formula & space group & functional & result \\
\hline
Y₂CuFeO₆ & P2₁/c & r2SCAN+U & bulk modulus K 190 GPa \\
C₅H₈AgBrN₂ & C2/m & r2SCAN+rVV10 & hydrogen 1s occupation number per atom 0.6; normalized first moment of the occupied H 1s projected density of states about the VBM -6.41 eV; bromine 4p occupation number per atom 5.6; normalized first moment of the occupied Br 4p projected density of states about the VBM -1.96 eV \\